freestanding anatase-phase (I41/amd) TiO2 nanosheet with (001) faces and 6 cation layers, 2×2 cell, with 3 × (O replaced by 2 F) on each face per 57 Å² cell / r2SCAN+rVV10 (remark: not checked against measurements; these methods wrongly put other TiO2 phases below rutile) / energy relative to the bulk rutile (P42/mnm) phase and free HF and H2O at 0 K -105.6 meV per cation / bulk transformation energy from rutile (P42/mnm) to the polymorph from which the slab was cut -4.3 meV per cation